Computed values

AgRh2Ge in Fm-3m, cubic was studied in rSCAN, where its calculated electronic band gap equals 0.00 eV. Within optB88-vdW, CuCoCl3I in P1 (remark: doubtful: it includes the strain energy of another functional's geometry) is found to have an E_f of -0.65 eV/atom. C6H12Cl2HgN4Te3 in P-1, triclinic was studied in r²SCAN+D3(BJ), where its calculated electronic band gap equals 1.90 eV. ScNaCs2Cl6 double perovskite in Fm-3m, cubic (+2% equibiaxial strain in (001)) was studied in PBEsol (remark: doubtful), where its hole conductivity effective mass (directional harmonic mean) equals 1.745 m_e.